First-principles data

We ran HSE06 on the (100) surface of Sr2Pd2Ga [Fdd2] (7.6 Å film) and found that its computed band gap is 0.0 eV.
When ordered CuAlSe0.5Te1.5 [Cm, monoclinic] is calculated with HSE06, the computed band gap is 1.1 eV.